Calculated properties

CO* → C* + O* reaction on the mixed cobalt/silicon-terminated CoSi(100) carrying 3.4 CO nm⁻², 1.17 nm² cell by harmonic transition-state theory on optB88-vdW//rev-vdW-DF2 (remark: the same calculation in rev-vdW-DF2 missed its lab check on clean surfaces' barriers) -> log10 of the forward rate constant in s⁻¹ (200 °C) -16.6, log10 of the forward rate constant in s⁻¹ (300 °C) -11.7, log10 of the forward rate constant in s⁻¹ (400 °C) -8.2, log10 of the reaction probability per collision from the gas (300 °C, if the layer doesn't block it) -9.8
the reaction Al(CH3CH(CH2)CH3)2(EtCp)* → Al(CH3CH(CH2)CH3)(EtCp)* + CH3CH(CH2)CH3* on Al/Ru-terminated RuAl(110) by harmonic transition-state theory on optB88-vdW//rev-vdW-DF2 (remark: the same calculation in rev-vdW-DF2 missed its lab check on barriers; an adsorbate's ring lies on the surface, and has nearly left its metal) -> log10 of the forward rate constant in s⁻¹ (200 °C) 10.0, log10 of the forward rate constant in s⁻¹ (300 °C) 10.6, log10 of the forward rate constant in s⁻¹ (400 °C) 11.1, log10 of the backward rate constant in s⁻¹ (300 °C, per site at unit coverages) 8.4
the reaction CH3CH* → CH2CH* + H* on Si/Ti-terminated C54-TiSi2(131) (axes a < b < c) by harmonic transition-state theory on optB88-vdW//rev-vdW-DF2 (remark: the same calculation in rev-vdW-DF2 missed its lab check on barriers) -> log10 of the forward rate constant in s⁻¹ (200 °C) 6.8, log10 of the forward rate constant in s⁻¹ (300 °C) 7.9, log10 of the forward rate constant in s⁻¹ (400 °C) 8.6, log10 of the backward rate constant in s⁻¹ (300 °C, per site at unit coverages) 8.9
reaction Ir(cod)(Cp)* + O* → Ir(Cp)* + cyclo[CH(O)CH2CH2CHCHCH2CH2CH]* on Ir(211), cod: 1,5-cyclooctadiene by harmonic transition-state theory on rev-vdW-DF2 (remark: this method missed its lab check on barriers; an adsorbate's ring lies on the surface, and has nearly left its metal; the saddle is only one stage's, and another may be higher; the barrier may be far too high, as the path may not begin at the reactant's lowest pose; DFT didn't follow the whole path) -> log10 of the forward rate constant in s⁻¹ (200 °C, per site at unit coverages) -22.5, log10 of the forward rate constant in s⁻¹ (300 °C, per site at unit coverages) -16.4, log10 of the forward rate constant in s⁻¹ (400 °C, per site at unit coverages) -12.2
SiH₂CH₃_ad → CH₃_ad + SiH₂_ad on NiSi(010) (Ni/Si-term., b < a < c) by harmonic transition-state theory on RPBE//rev-vdW-DF2 (remark: a bond is so stretched that an adsorbate may be little more than its pieces) -> log10 of the forward rate constant in s⁻¹ (200 °C) 2.1, log10 of the forward rate constant in s⁻¹ (300 °C) 4.0, log10 of the forward rate constant in s⁻¹ (400 °C) 5.3
*CH₃NHCH₂CH₂N(CH₃)CH₃ → *CH₃N(CH₃)CH₂CH₂NCH₃ + *H on NiAl(100) (Al-terminated) by harmonic transition-state theory on rev-vdW-DF2 (remark: this method missed its lab check on barriers) -> log10 of the forward rate constant in s⁻¹ (200 °C) 8.3, log10 of the forward rate constant in s⁻¹ (300 °C) 9.2, log10 of the forward rate constant in s⁻¹ (400 °C) 9.9, log10 of the backward rate constant in s⁻¹ (300 °C, per site at unit coverages) 1.3, log10 of the reaction probability per collision from the gas (300 °C) 0.0
the reaction Mo(CH2CHCH2)Cp(CO)2* → Mo(CH2CHCH)Cp(CO)2* + H* on Mo(110) precovered with 11.4 O per nm², 1.75 nm² cell by harmonic transition-state theory on RPBE//rev-vdW-DF2 (remark: the layer rearranges into a higher form than its reference, and a lower one may exist; the layer has a lower arrangement that the search missed; may be too fast, as any rise to the separated fragments isn't counted; the reactant is unbound in this method, so this means little) -> log10 of the forward rate constant in s⁻¹ (200 °C) 10.1, log10 of the forward rate constant in s⁻¹ (300 °C) 10.6, log10 of the forward rate constant in s⁻¹ (400 °C) 10.9
the reaction BH2OC(CH3)(CHC(CH3)(O))* → acac* + BH2* on Ru(10-15), acac: acetylacetonate by harmonic transition-state theory on r²SCAN+rVV10//rev-vdW-DF2 (remark: the same calculation in rev-vdW-DF2 missed its lab check on barriers; a lower, chelated state may have been missed) -> log10 of the forward rate constant in s⁻¹ (200 °C) 7.1, log10 of the forward rate constant in s⁻¹ (300 °C) 8.3, log10 of the forward rate constant in s⁻¹ (400 °C) 9.2
reaction Al(CH3CH(CH2)CH3)(hfac)* → Al(CH3CH(CH2)CH3)* + hfac* on Al/Cu-terminated θ-CuAl2(101), hfac: hexafluoroacetylacetonate by harmonic transition-state theory on RPBE//rev-vdW-DF2 (remark: the saddle has no imaginary mode on a rigid slab) -> log10 of the forward rate constant in s⁻¹ (200 °C) 0.5, log10 of the forward rate constant in s⁻¹ (300 °C) 2.8, log10 of the forward rate constant in s⁻¹ (400 °C) 4.5
the reaction AlClI2* → AlI2* + Cl* on Al/Cu-terminated η2-CuAl(001) (axes b < c < a) by harmonic transition-state theory on optB88-vdW//rev-vdW-DF2 (remark: the same calculation in rev-vdW-DF2 missed its lab check on barriers) -> log10 of the forward rate constant in s⁻¹ (200 °C) 9.8, log10 of the forward rate constant in s⁻¹ (300 °C) 10.3, log10 of the forward rate constant in s⁻¹ (400 °C) 10.7, log10 of the backward rate constant in s⁻¹ (300 °C, per site at unit coverages) 10.6, log10 of the reaction probability per collision from the gas (300 °C) 0.0
dissociation of adsorbed C₂H₅ into adsorbed CH₃CH and H on the Hf/N-terminated HfN(100) surface by harmonic transition-state theory on optB88-vdW//rev-vdW-DF2 (remark: the same calculation in rev-vdW-DF2 missed its lab check on barriers) -> log10 of the forward rate constant in s⁻¹ (200 °C) -0.7, log10 of the forward rate constant in s⁻¹ (300 °C) 1.7, log10 of the forward rate constant in s⁻¹ (400 °C) 3.4, log10 of the backward rate constant in s⁻¹ (300 °C, per site at unit coverages) 7.0
the reaction CH3N(CH)CHCH* → CH3NCH* + C2H2* on Co/Si-terminated CoSi2(110) by harmonic transition-state theory on optB88-vdW//rev-vdW-DF2 (remark: the same calculation in rev-vdW-DF2 missed its lab check on barriers) -> log10 of the forward rate constant in s⁻¹ (200 °C) 3.7, log10 of the forward rate constant in s⁻¹ (300 °C) 5.2, log10 of the forward rate constant in s⁻¹ (400 °C) 6.3, log10 of the backward rate constant in s⁻¹ (300 °C, per site at unit coverages) 0.2
decomposition of Al(C₂H₅)₂Cl* to Al(C₂H₅)Cl* + C₂H₅* on D0₂₃-structured (I4/mmm) ZrAl₃(110) with Al termination by harmonic transition-state theory on RPBE//rev-vdW-DF2 (remark: no saddle was found on the path) -> log10 of the forward rate constant in s⁻¹ (200 °C) 12.6, log10 of the forward rate constant in s⁻¹ (300 °C) 12.8, log10 of the forward rate constant in s⁻¹ (400 °C) 12.9, log10 of the backward rate constant in s⁻¹ (300 °C, per site at unit coverages) 9.1, log10 of the reaction probability per collision from the gas (300 °C) -1.2
Langmuir–Hinshelwood step Zn(C₂H₅)* + WOF₄* → Zn(C₂H₅)F* + WOF₃* on W(110) by harmonic transition-state theory on rev-vdW-DF2 (remark: this method missed its lab check on barriers; a lower path, on which other bonds change too, may exist; only an estimate, as no saddle converged) -> log10 of the forward rate constant in s⁻¹ (200 °C, per site at unit coverages) 0.8, log10 of the forward rate constant in s⁻¹ (300 °C, per site at unit coverages) 3.0, log10 of the forward rate constant in s⁻¹ (400 °C, per site at unit coverages) 4.5
H transfer to the surface (SiH₂Cl₂* → SiHCl₂* + H*) on the Si-terminated NbSi₂(10-12) slab with a preadsorbed Br layer of 6.5 atoms nm⁻², 1.53 nm² cell by harmonic transition-state theory on r²SCAN+rVV10//rev-vdW-DF2 (remark: the same calculation in rev-vdW-DF2 missed its lab check on clean surfaces' barriers; the surface itself rearranges; an adsorbed state may be short-lived; the layer rearranges into a higher form than its reference, and a lower one may exist) -> log10 of the forward rate constant in s⁻¹ (200 °C) -1.8, log10 of the forward rate constant in s⁻¹ (300 °C) 0.5, log10 of the forward rate constant in s⁻¹ (400 °C) 2.1
elementary step RhCl(CO)₂* → Rh(CO)₂* + Cl* on H-covered Rh(211) with 11.2 preadsorbed H atoms per nm², 1.07 nm² cell by harmonic transition-state theory on optB88-vdW//rev-vdW-DF2 (remark: the same calculation in rev-vdW-DF2 missed its lab check on clean surfaces' barriers; the barrier may be too high, as the path starts above the reactants' lowest state; may be too fast, as any rise to the separated fragments isn't counted) -> log10 of the forward rate constant in s⁻¹ (200 °C) 7.3, log10 of the forward rate constant in s⁻¹ (300 °C) 8.3, log10 of the forward rate constant in s⁻¹ (400 °C) 8.9
the reaction TiF4* → TiF3* + F* on Al-terminated Al3Ti(110) precovered with 17.1 H per nm², 1.4 nm² cell by harmonic transition-state theory on RPBE//rev-vdW-DF2 (remark: the layer rearranges into a higher form than its reference, and a lower one may exist; the search may have missed a lower arrangement of the layer; may be too fast, as any rise to the separated fragments isn't counted) -> log10 of the forward rate constant in s⁻¹ (200 °C) 0.3, log10 of the forward rate constant in s⁻¹ (300 °C) 2.2, log10 of the forward rate constant in s⁻¹ (400 °C) 3.5, log10 of the reaction probability per collision from the gas (300 °C, if the layer doesn't block it) -11.0
CCHCHCHCHC* dissociation to CCHCHCHCC* + H* at the (111) surface of platinum by harmonic transition-state theory on optB88-vdW//rev-vdW-DF2 (remark: the same calculation in rev-vdW-DF2 missed its lab check on barriers) -> log10 of the forward rate constant in s⁻¹ (200 °C) 0.4, log10 of the forward rate constant in s⁻¹ (300 °C) 2.6, log10 of the forward rate constant in s⁻¹ (400 °C) 4.2, log10 of the backward rate constant in s⁻¹ (300 °C, per site at unit coverages) 5.6
the reaction Si2H6* → SiH3SiH2* + H* on Si-terminated NiSi2(111) precovered with 15.6 Ni per nm², 1.15 nm² cell by harmonic transition-state theory on optB88-vdW//rev-vdW-DF2 (remark: the same calculation in rev-vdW-DF2 missed its lab check on clean surfaces' barriers; the surface itself rearranges; an adsorbate has partly split) -> log10 of the forward rate constant in s⁻¹ (200 °C) 7.6, log10 of the forward rate constant in s⁻¹ (300 °C) 8.7, log10 of the forward rate constant in s⁻¹ (400 °C) 9.4
CH₂NH₂(ads) → CH₂(ads) + NH₂(ads) on mixed-terminated (Si/Ti) Ti₅Si₃(0001) by harmonic transition-state theory on rev-vdW-DF2 (remark: this method missed its lab check on barriers; the program warned about an electronic state) -> log10 of the forward rate constant in s⁻¹ (200 °C) 6.9, log10 of the forward rate constant in s⁻¹ (300 °C) 8.1, log10 of the forward rate constant in s⁻¹ (400 °C) 9.0, log10 of the backward rate constant in s⁻¹ (300 °C, per site at unit coverages) -1.4
the reaction AlCpCl2* → AlCpCl* + Cl* on Al/Co-terminated CoAl(110) by harmonic transition-state theory on rev-vdW-DF2 (remark: this method missed its lab check on barriers; an adsorbate's ring lies on the surface, and has nearly left its metal) -> log10 of the forward rate constant in s⁻¹ (200 °C) 11.8, log10 of the forward rate constant in s⁻¹ (300 °C) 11.9, log10 of the forward rate constant in s⁻¹ (400 °C) 12.0, log10 of the backward rate constant in s⁻¹ (300 °C, per site at unit coverages) 10.4
cleavage of TaBr₅* into TaBr₄* + Br* on a TaSi₂(10-12) slab terminated by Si and pre-covered by 6.5 CH₃ per nm², 1.53 nm² cell by harmonic transition-state theory on rev-vdW-DF2 (remark: this method missed its lab check on clean surfaces' barriers; the surface itself rearranges; the saddle has no imaginary mode on a rigid slab; the layer rearranges into a higher form than its reference, and a lower one may exist; getting through the layer probably has a higher barrier; may be too fast, as any rise to the separated fragments isn't counted) -> log10 of the forward rate constant in s⁻¹ (200 °C) 5.9, log10 of the forward rate constant in s⁻¹ (300 °C) 6.7, log10 of the forward rate constant in s⁻¹ (400 °C) 7.2
reaction Al(N(CH3)2)2(iPr-amd)* → Al(N(CH3)2)(iPr-amd)* + N(CH3)2* on Al-terminated Ni2Al3(10-11), iPr-amd: N,N'-diisopropylacetamidinate by harmonic transition-state theory on rev-vdW-DF2 (remark: this method missed its lab check on barriers) -> log10 of the forward rate constant in s⁻¹ (200 °C) 8.9, log10 of the forward rate constant in s⁻¹ (300 °C) 9.7, log10 of the forward rate constant in s⁻¹ (400 °C) 10.2, log10 of the backward rate constant in s⁻¹ (300 °C, per site at unit coverages) 2.6, log10 of the reaction probability per collision from the gas (300 °C) 0.0
fragmentation Ta(CH₃OH)(CH₃O)₄(NH)(a) → Ta(CH₃O)₄(NH)(a) + CH₃OH(a) on (10-11)-oriented ε-TaN with nitrogen termination by harmonic transition-state theory on optB88-vdW//rev-vdW-DF2 (remark: the same calculation in rev-vdW-DF2 missed its lab check on barriers; an earlier saddle may be higher; no saddle was found on the path) -> log10 of the forward rate constant in s⁻¹ (200 °C) 12.5, log10 of the forward rate constant in s⁻¹ (300 °C) 12.7, log10 of the forward rate constant in s⁻¹ (400 °C) 12.8, log10 of the backward rate constant in s⁻¹ (300 °C, per site at unit coverages) 0.1